- M-YTaO4 in C2/c, Mo substituting for Ta, 25% Mo: HSE06 lattice parameter along the a axis 6.960 Å, lattice constant b 10.97 Å, c-axis lattice parameter 5.044 Å, average bond length at the dopant site (4 nearest neighbors) 1.864 Å, volume change per atom -0.199 %
- monoclinic Al<sub>3</sub>Ga<sub>4</sub>InN<sub>8</sub> in Cm: DD-r²SCANH theoretical widest gap in the density of states around E<sub>F</sub> 3.732 eV, theoretical HOMO-LUMO energy gap ΔE<sub>HL</sub> 3.732 eV
- 1T-HfTe2 in P-3m1, Ge substituting for Te, 1 in 18: r²SCAN+D3(BJ) substitution energy E<sub>sub</sub> 2.71 eV
- rhombohedral CCrTi(11-20) slab in R3m, 10.3 Å thick film: PBEsol workfunction 3.37 eV
- trigonal Ag<sub>3</sub>C<sub>6</sub>CdKN<sub>6</sub> in P312, H<sub>i</sub><sup>0</sup> center, 34-atom simulation cell: HSE06 max. displacement of host atoms 0.494 Å
- antifluorite potassium hexabromoiridate(IV): r²SCAN density of states within about 0.4 eV of the Fermi energy 0.767 states/eV per atom
- trigonal InSiTe<sub>3</sub> in P-31m, Co<sub>Te</sub> center, substituted fraction x = 1/18: r²SCAN+rVV10 c-axis lattice parameter 7.227 Å, avg. dopant–NN distance 2.444 Å, volume change per atom -2.381 %
- Fe2Si in P-3m1, Pb substituting for Si, 1 in 12: PBEsol density of states within about 0.4 eV of the Fermi energy 0.739 states/eV per atom, spin polarization near the Fermi level 19.03 %, net spin magnetisation per cell 24.47 μ_B, maximum site-projected spin moment 2.549 μ_B